Simulation summary

[ωB97M(2)//PBE0-D3(BJ)] the gas-phase reaction CoI2 → Co + I2 (remark: not checked against measurements; spin-orbit coupling is treated only roughly): reaction enthalpy at 298 K = 395.7 kJ/mol
[RPBE//PBE0-D3(BJ)] the gas-phase reaction Al(EtCp) → AlH + cyclo[C(CHCH3)CHCHCHCH] (remark: not checked against measurements): reaction enthalpy at 298 K = 248.2 kJ/mol
[rev-vdW-DF2//PBE0-D3(BJ)] gas-phase reaction WF4 → WF3 + F: reaction enthalpy at 298 K = 569.5 kJ/mol
[PBE0-D3(BJ)//ωB97X-D3(BJ)] abstraction reaction NbCl5 + SiH3 → NbCl4 + SiH3Cl in the gas phase (remark: the same calculation in ωB97M-V missed its lab check on transition metals' reaction enthalpies): reaction enthalpy at 298 K = -165.7 kJ/mol
[CCSD(T)//PBE0-D3(BJ)] the gas-phase reaction VOCl3 + HF → VOFCl2 + HCl (remark: not checked against measurements): reaction enthalpy at 298 K = -2.9 kJ/mol
[r2SCAN-D4//PBE0-D3(BJ)] gas-phase reaction Pb(NEt2)2 → Pb(NHEt)(NEt2) + C2H4 (remark: not checked against measurements): reaction enthalpy at 298 K = 68.2 kJ/mol
[PBE0-D3(BJ)] the gas-phase reaction ZnCl(OEt) → ZnCl(OH) + C2H4 (remark: not checked against measurements): reaction enthalpy at 298 K = 63.1 kJ/mol, reaction entropy at 298 K and 1 bar = 144 J/(mol K)
[ωB97M-V//PBE0-D3(BJ)] gas-phase reaction GeH3(NEtMe) → GeH4 + MeN=CHMe (remark: not checked against measurements): reaction enthalpy at 298 K = 66.0 kJ/mol, Gibbs energy of reaction at 298 K and 1 bar = 24 kJ/mol, Gibbs energy of reaction at 500 K and 1 bar = -5 kJ/mol, Gibbs energy of reaction at 700 K and 1 bar = -34 kJ/mol
[CCSD(T)//PBE0-D3(BJ)] the gas-phase reaction InMe2(vinyl) → InHMe2 + C2H2 (remark: not checked against measurements): reaction enthalpy at 298 K = 155.7 kJ/mol
[optB88-vdW//PBE0-D3(BJ)] gas-phase reaction Al(EtCp)I2 → Al(cyclo[C(CH2)CHCHCHCH])I2 + CH3 (remark: not checked against measurements): reaction enthalpy at 298 K = 296.2 kJ/mol
[RPBE//PBE0-D3(BJ)] the gas-phase reaction cyclo[CH(CH3)CH2CH2CH2CH2CH2] → cyclo[CH2CH2CH2CH2CH2CH] + CH3: reaction enthalpy at 298 K = 320.9 kJ/mol
[r2SCAN-D4//PBE0-D3(BJ)] the gas-phase reaction TaH5 + HF → TaH4F + H2: reaction enthalpy at 298 K = -231.4 kJ/mol
[r2SCAN-D4//ωB97X-D3(BJ)] abstraction reaction SiF4 + CH3 → SiF3 + CH3F in the gas phase: reaction enthalpy at 298 K = 223.0 kJ/mol
[ωB97M(2)//PBE0-D3(BJ)] gas-phase reaction B(OEt)3 + NH3 → B(NH2)(OEt)2 + EtOH (remark: not checked against measurements): reaction enthalpy at 298 K = 38.1 kJ/mol
[PBE0-D3(BJ)//ωB97X-D3(BJ)] the gas-phase insertion Ga(CH3)3 + SiH2 → Ga(SiH2CH3)(CH3)2: reaction enthalpy at 298 K = -262.3 kJ/mol
[PBE0-D3(BJ)] gas-phase reaction SnMe3(iBu) → SnHMe3 + Me2C=CH2 (remark: not checked against measurements): reaction enthalpy at 298 K = 96.2 kJ/mol, reaction entropy at 298 K and 1 bar = 159 J/(mol K)